First-principles data

| compound | symmetry | system | functional | remark | result |
|---|---|---|---|---|---|
| Sc4Zr2In2ON | I4/mmm, tetragonal | - | PBEsol+SOC | - | density of states within about 0.2 eV of the Fermi level 0.662 states/eV per atom |
| SrGa3Si | I4mm, tetragonal | - | HSE06 | doubtful | density of states within about 0.2 eV of the Fermi level 0.200 states/eV per atom |
| TiW2CN2 | Cm, monoclinic | - | r²SCAN | - | density of states within about 0.2 eV of the Fermi level 0.081 states/eV per atom; Drude plasma energy (mean over directions) 1.595 eV; resistivity times mean free path, ρλ (mean over directions) 81.80 10⁻¹⁶ Ω m² |
| ZrTiNb2N2 | Pm, monoclinic | - | rSCAN | - | density of states within about 0.2 eV of the Fermi level 0.361 states/eV per atom |
| BaMgPd2Ag2 | P-3m1, trigonal | - | r²SCAN | - | density of states within about 0.2 eV of the Fermi level 0.383 states/eV per atom |
| A15 Mo3Sn | - | - | TM | - | density of states within about 0.2 eV of the Fermi level 0.594 states/eV per atom |
| Zr2NiPb | P21/m | on the lattice of Zr2NiGe | HSE06 | - | density of states within about 0.2 eV of the Fermi level 0.635 states/eV per atom |
| YCoAl2 | Cmcm, orthorhombic | on the lattice of YPdAl2 | r²SCAN | - | density of states within about 0.2 eV of the Fermi level 0.766 states/eV per atom |
| Re2CoAl3 | P4/mmm | - | MVS | - | density of states within about 0.2 eV of the Fermi level 0.744 states/eV per atom |
| Ti3Mo2Pt | P4/mmm, tetragonal | at 4 GPa | r²SCAN | - | density of states within about 0.2 eV of the Fermi level 0.947 states/eV per atom |
| Pt2Mo-type MoNi2 | - | -4.5% biaxial strain in the (001) plane, other dimensions held | r²SCAN | - | density of states within about 0.2 eV of the Fermi level 0.587 states/eV per atom; mean Fermi velocity 4.291 10⁵ m/s; energy relative to the unstrained cell 101.2 meV/atom; mean in-plane stress, positive in tension -33.43 GPa |
| SrScAu2Ga2 | P-3m1, trigonal | on the lattice of SrYAu2Ga2 | PBEsol | - | density of states within about 0.2 eV of the Fermi level 0.469 states/eV per atom |
| Mo2BP | P6_3/mmc, hexagonal | on the lattice of Ta2BP | HSE06 | - | density of states within about 0.2 eV of the Fermi level 0.522 states/eV per atom |
| PdCoSi2 | P2_1, monoclinic | - | r²SCAN | - | density of states within about 0.2 eV of the Fermi level 0.408 states/eV per atom |
| BaCuGa | P4/nmm, tetragonal | - | optB88-vdW | - | density of states within about 0.2 eV of the Fermi level 0.740 states/eV per atom |
| NbTa3 | P4_2/mmc, tetragonal | - | r²SCAN | - | density of states within about 0.2 eV of the Fermi level 0.911 states/eV per atom |